{"formula": "amorphous InGaZnO_x (In/Ga/Zn molar ratio 1/1/4)", "case": "O atom (of a hydroxyl; neighbours Zn at 2.20 Å (which has 6 O), In at 2.22 Å (5 O), Zn at 2.30 Å (4 O), In at 2.53 Å (5 O); H at 0.984 Å; 0.98 Å from the defect) at interstitial H (charge -1; as a hydroxyl; nearest metals Zn at 2.2 Å, Zn at 2.7 Å, In at 2.7 Å, Zn at 2.7 Å and Zn at 2.8 Å)", "xc": "LAK ΔSCF on r²SCAN geometries", "remark": "a learned potential made the glass; it may ionize in a larger cell; metals trap two of the electrons, and in HSE06 such forms are almost never as stable as charge +1; without the cell's charged background, about 0.2 eV higher per unit of positive charge", "core-electron binding energy shift ΔCEBE of O 1s from the O mean in the defect-free film [eV]": 0.76}
{"formula": "bare Ru(0001)", "case": "N atom (bonded to 3 F, and to Ru of the surface) of intact adsorbed NF3, coverage 0.99 per nm²", "xc": "PBEsol ΔSCF on r²SCAN+rVV10 geometries", "remark": "its lab check passed, but had no case like this; at best metastable, as a reacted form is lower", "N 1s binding energy (referenced to the Fermi level, calibrated to one measured line) [eV]": 404.38}
{"formula": "Ti3Rh5", "sg": "Pbam", "case": "r2SCAN structure, axes c < a < b", "xc": "HSE06 + Boltzmann transport with a constant relaxation time", "remark": "the same calculation in r2SCAN missed its lab check on Hall coefficients for a constant mean free path", "ordinary Hall effect (OHE) coefficient in a weak a-axis magnetic field at 295 K (negative for electrons) [×10⁻¹⁰ m³/C]": 4.60, "295 K ordinary Hall coeff. (low field, B along b, − for electrons, + for holes) [×10⁻¹⁰ m³/C]": 1.92, "ordinary Hall coefficient R0 in the low-field limit (T = 295 K, H ∥ c, negative for electrons) [×10⁻¹⁰ m³/C]": 7.02, "direction-averaged initial slope dρ_H/dB of the ordinary Hall resistivity at 295 K (negative if electron-like) [×10⁻¹⁰ m³/C]": 4.51}
{"formula": "gaseous Ta(NtBu)", "case": "name: (tert-butylimido)tantalum", "xc": "ωB97M-V//ωB97X-D3(BJ)", "remark": "spin-contaminated", "Ta 5d character of the orbital vacated on vertical ionization [%]": 82, "Ta 6s character of the orbital vacated on vertical ionization [%]": 16, "r_rms of the orbital vacated on vertical ionisation [Å]": 1.4}
{"formula": "amorphous InGaZnO_x (In/Ga/Zn molar ratio 2/1/1)", "case": "O atom (bonded to 2 In and 2 Zn at 2.06 to 2.16 Å), quenched structure 2, no defects", "xc": "r²SCAN with semicore states", "remark": "such values missed their lab check; a learned potential made the glass", "electric quadrupole coupling constant C_Q of the O-17 nucleus [MHz]": -2.29}
{"formula": "InGaZnO4 in the amorphous state", "case": "Ga atom (neighbours O at 1.83, 1.83, 1.86 and 1.89 Å; nearest metal Zn at 2.92 Å; 4.07 Å from the defect) at interstitial H (charge 0; as H on metal; nearest metals Zn at 1.8 Å, Zn at 2.7 Å, Ga at 3.0 Å, Ga at 3.3 Å and Ga at 3.3 Å)", "xc": "LAK on r²SCAN geometries", "remark": "a learned potential made the glass; this form is never the stable one in HSE06", "integrated s spin density within the atom's PAW sphere [electrons]": 0.000, "p spin population ρp inside the atom's PAW sphere [electrons]": 0.003, "nd↑ − nd↓ in the atom's PAW sphere [electrons]": 0.003}
{"formula": "bare Mo(110) surface", "case": "C atom (bonded to H and 2 C, and to 2 Mo of the surface; one of 2 alike) of intact adsorbed (2,4-dimethylpentadienyl)(ethylcyclopentadienyl)ruthenium, θ = 0.89 nm⁻²", "xc": "PBEsol ΔSCF on r²SCAN+rVV10 geometries", "remark": "its lab check passed, but had no case like this; partly dissociated, with a bond stretched by over 18%", "C 1s binding energy (referenced to the Fermi level, calibrated to one measured line) [eV]": 284.40}
{"formula": "amorphous InGaZnO_x (In/Ga/Zn molar ratio 10/1/1)", "case": "In atom (neighbours O at 2.01, 2.05, 2.08, 2.26 and 2.34 Å; nearest metal In at 3.27 Å; 2.51 Å from the defect) at an O vacancy (charge +2; the missing O was bonded to 3 In and 1 Zn; nearest metals In at 2.5 Å, In at 2.5 Å, In at 2.6 Å, Zn at 2.7 Å and In at 3.3 Å)", "xc": "r2SCAN", "remark": "not checked against measurements; a learned potential made the glass; without the cell's charged background, about 0.2 eV higher per unit of positive charge; with the core hole its sign may differ", "ΔEB(In 1s, initial state) with respect to the pristine-film In average [eV]": 0.14, "defect-induced initial-state shift in the In 1s binding energy of the same atom [eV]": 0.30}